Simulation summary

- Al2 As6 Ga3 Tl1 in P3m1: r2SCAN lowest optical phonon at the zone centre (negative if imaginary) 28.45 cm⁻¹
- F6 In2 Mo1 Na1 in Fm-3m: HSE06 lowest optical phonon at the zone centre (negative if imaginary) -37.64 cm⁻¹
- B2 Ir2 La1 N1 in I4/mmm, +1.6% strain along the [001] axis, no transverse cell relaxation: PBEsol lowest optical phonon at the zone centre (negative if imaginary) 101.6 cm⁻¹
- Cl4 I2 In1 Na3 in P-1, under biaxial strain of +1% in the (001) plane: HSE06 lowest optical phonon at the zone centre (negative if imaginary) 16.65 cm⁻¹
- Ca1 Ge1 S4 Tl2 in I-42m: LDA lowest optical phonon at the zone centre (negative if imaginary) 31.59 cm⁻¹
- Rb2HOBr in P21/m, -1% uniaxial strain along [001]: PBEsol lowest optical phonon at the zone centre (negative if imaginary) 34.26 cm⁻¹, mean electronic relative permittivity 2.612, long-wavelength refractive index (mean over directions) 1.616
- Hg2Te2Se3S in Cm, +1.5% biaxial strain in the (001) plane: rVV10 lowest optical phonon at the zone centre (negative if imaginary) -48.34 cm⁻¹
- Si-III, under biaxial strain of +1.5% in the (110) plane: r2SCAN (remark: doubtful: differences from other cells or methods may come from unequal k-meshes, smearings or other settings) lowest optical phonon at the zone centre (negative if imaginary) 175.3 cm⁻¹
- MoPt2-type VNi2: r2SCAN lowest optical phonon at the zone centre (negative if imaginary) 189.3 cm⁻¹
- Hf1 Mo2 Te8 W1 in C2: rVV10 lowest optical phonon at the zone centre (negative if imaginary) 53.32 cm⁻¹
- Mn1 Ni2 Pd1 in P4/mmm: HSE06 (remark: doubtful: it relaxed to a cell whose proportions differ from the given one's by over 8%) lowest optical phonon at the zone centre (negative if imaginary) 144.1 cm⁻¹
- As1 Ga2 In2 N3 in Pmm2, ε_biax = +3.6% in the (010) plane, all other strains zero: PBEsol lowest optical phonon at the zone centre (negative if imaginary) 62.48 cm⁻¹